monoclinic Sr2Zr2Ir4Ga (C2/m, monoclinic) / DFT-PBE / electronic DOS in a window of about ±0.2 eV centered on the Fermi energy 0.589 states/eV per atom
orthorhombic CoPtAl2 (Pmc2_1, orthorhombic), on the lattice of CoNiAl2 / DFT-r2SCAN / electronic DOS in a window of about ±0.2 eV centered on the Fermi energy 0.509 states/eV per atom
tetragonal TiMoRu3Ir3 (P4mm, tetragonal), on the lattice of TiMoRu3Ni3 / vdW-DF2 / electronic DOS in a window of about ±0.2 eV centered on the Fermi energy 0.841 states/eV per atom
TaNb2C3 (Immm), +4.5% shear strain between [010] and [100] / DFT-PBEsol / electronic DOS in a window of about ±0.2 eV centered on the Fermi energy 0.338 states/eV per atom
rhombohedral Ge4Si3C3 (R3m, rhombohedral) / GFN1-xTB (tight binding) / electronic DOS in a window of about ±0.2 eV centered on the Fermi energy 0.404 states/eV per atom
trigonal EuSnN2 (P3m1, trigonal) / DFT-PBEsol (remark: doubtful) / electronic DOS in a window of about ±0.2 eV centered on the Fermi energy 1.057 states/eV per atom / spin polarisation near the Fermi level 88.43 %
ZrTiSi2 (P21/m) / SCAN / electronic DOS in a window of about ±0.2 eV centered on the Fermi energy 0.281 states/eV per atom
PdMnSi (P-62m), on the lattice of NbMnSi / DFT-PBE / electronic DOS in a window of about ±0.2 eV centered on the Fermi energy 0.641 states/eV per atom / spin polarisation near the Fermi level -44.44 % / maximum atom-resolved spin moment 2.605 Bohr magnetons
orthorhombic TiMoSi4 (Amm2, orthorhombic) / WC / electronic DOS in a window of about ±0.2 eV centered on the Fermi energy 0.615 states/eV per atom
trigonal TaHfC (P3m1, trigonal) / revTPSS / electronic DOS in a window of about ±0.2 eV centered on the Fermi energy 0.918 states/eV per atom / average Fermi velocity 3.064 10⁵ m/s
fluorite-type CoSi2 (Fm-3m, cubic), +2% uniaxial strain along [111], other dimensions held / DFT-r2SCAN / electronic DOS in a window of about ±0.2 eV centered on the Fermi energy 0.342 states/eV per atom / average Fermi velocity 7.567 10⁵ m/s
orthorhombic W2Ag (Fmmm, orthorhombic), +0.75% uniaxial strain along [100] / PBE+SOC / electronic DOS in a window of about ±0.2 eV centered on the Fermi energy 0.680 states/eV per atom / average Fermi velocity 4.787 10⁵ m/s
cubic IrAl2 (Fm-3m, cubic) / DFT-PBEsol / electronic DOS in a window of about ±0.2 eV centered on the Fermi energy 0.419 states/eV per atom / average Fermi velocity 8.474 10⁵ m/s
Si2CGe (R3m), -0.5% biaxial strain in the (0001) plane / GFN1-xTB (tight binding) / electronic DOS in a window of about ±0.2 eV centered on the Fermi energy 0.132 states/eV per atom
YAl2Si2 (P-3m1), -1.2% uniaxial strain along [1-100] / PW91 / electronic DOS in a window of about ±0.2 eV centered on the Fermi energy 0.337 states/eV per atom
B20 NiSi (P213) / WC / electronic DOS in a window of about ±0.2 eV centered on the Fermi energy 0.342 states/eV per atom